TiV5 (C2/m) / r2SCAN+rVV10 / mean atomic volume: 14 Å^3/atom
tetragonal PdCu3 (I4/mmm) / HSE06 (remark: doubtful: it includes the strain energy of another functional's geometry) / E_form: -0.1 eV per atom
TlInTe2 (I-4m2) / vdW-DF3-opt1 / E_form: -0.3 eV per atom
monoclinic Ba4AsSe2I (P2/m) / PBEsol / Debye temperature from elastic wave velocities: 193.0 K
trigonal Sr2MgS3 (P-3m1) / LDA / orientationally averaged effective hole mass (harmonic average): 0.468 m_e
rhombohedral Ca2LaNbO6 (R3), -1% (0001) biaxial strain / r2SCAN / calculated smallest direct gap: 4.312 eV
ReB2-type RuB2 / PBEsol / bulk resistivity × MFP, c direction: 7.579 10⁻¹⁶ Ω m²
AgCuTlInS4 (I-4), on the lattice of AgCuTlInSe4 / PBEsol (remark: without LO-TO splitting) / highest optical phonon frequency at Γ: 252 cm^-1
orthorhombic CsMgAgS2 (Cmme), +1.5% (010) biaxial strain / r2SCAN+D3(BJ)-ATM+SOC / mean atomic volume: 27 Å^3/atom
tetragonal TaCo2Ni (P4/mmm) / WC (remark: doubtful: it includes the strain energy of another functional's geometry) / E_form: -0.3 eV per atom
monoclinic BiIn2SbTe6 (Cm), +6.75% shear, axes [100] and [010] / r2SCAN+D3(BJ) / average nearest-neighbor distance: 2.939 angstrom / minimum distance from In to its nearest neighbors: 2.900 angstrom / longest In–neighbour distance in the first coordination sphere: 3.172 angstrom
Au2AgZn (P4/mmm) / AM05 / DOS near EF (about ±0.4 eV): 0.272 states/eV per atom
tetragonal NaCa2SbO (P4/mmm) / r2SCAN / orientationally averaged effective hole mass (harmonic average): 0.191 m_e
monoclinic Na2ScMnSe4 (P2/m) / r2SCAN+rVV10 / magnetic moment per atom: 0.5 μB per atom
SrBaAsCl (R3m) / PBEsol / mean atomic volume: 33 Å^3/atom
tetragonal ordered Cd0.2Zn0.8Te (I-4m2) / r2SCAN (remark: without LO-TO splitting) / highest optical phonon frequency at Γ: 195 cm^-1